First-principles data

Rh2SbSe8 [#2]
functional: PBEsol
electronic density of states near the Fermi level (within about 0.4 eV): 0.400 states/eV per atom

Zr2CN [#123], point defect Hf_Zr (next to 6 C), doped with 16.7% hafnium
functional: r2SCAN+rVV10
electronic density of states near the Fermi level (within about 0.4 eV): 0.237 states/eV per atom

LiAg3Se2 [#12]
functional: PBE
remark: doubtful
electronic density of states near the Fermi level (within about 0.4 eV): 0.048 states/eV per atom

Y2CoGa8 [#123], neutral point defect Ga_i, simulation box of 33 atoms
functional: PBE
electronic density of states near the Fermi level (within about 0.4 eV): 0.384 states/eV per atom

Nb4AsP3 [#5]
functional: PBEsol
electronic density of states near the Fermi level (within about 0.4 eV): 0.271 states/eV per atom

AlSi2 [#166]
functional: WC
remark: doubtful
electronic density of states near the Fermi level (within about 0.4 eV): 0.327 states/eV per atom

HfZr2TiN4 [#65], point defect C_N (next to 2 Hf, 2 Ti and 2 Zr), doped with 6.25% carbon
functional: PBE
electronic density of states near the Fermi level (within about 0.4 eV): 0.369 states/eV per atom

Al2NP [R-3m]
functional: PBE+D3
electronic density of states near the Fermi level (within about 0.4 eV): 0.191 states/eV per atom

InAlAs2 [P-3m1], Sn substituting for As, 12.5% Sn
functional: vdW-DF-C09
electronic density of states near the Fermi level (within about 0.4 eV): 0.363 states/eV per atom

Rh5Ga2As [Pbam], neutral Rh vacancy (next to 2 As, 4 Ga and 8 Rh), 32-atom cell
functional: PBEsol
electronic density of states near the Fermi level (within about 0.4 eV): 0.532 states/eV per atom

Co3NiSi8 [#221], neutral point defect Ni_Si, simulation box of 24 atoms
functional: PBEsol
electronic density of states near the Fermi level (within about 0.4 eV): 0.400 states/eV per atom

6R-CaSi2 [#166], neutral point defect Va_Si (site 2 of 2), simulation box of 24 atoms
functional: PBE
electronic density of states near the Fermi level (within about 0.4 eV): 0.261 states/eV per atom